DFT results

Task: estimate the r2SCAN result for YIr3Ge2 (P6/mmm).
Answer: D(E_F) 0.24 per eV per atom

Q: What does r2SCAN give for NiTi6Sb2 (P-62m)?
A: The D(E_F) is 0.65 per eV per atom.